[r²SCAN+U] Ba4Fe4O11 in P1: Fe–O nearest-neighbor distance = 1.79 Å, Ba–O nearest-neighbor distance = 2.64 Å
[r²SCAN+rVV10] C17H14N4S in P21: H–N nearest-neighbor distance = 1.01 Å, C–H nearest-neighbor distance = 1.08 Å, C–N nearest-neighbor distance = 1.29 Å, nearest-neighbour C–C distance = 1.37 Å, C–S nearest-neighbor distance = 1.68 Å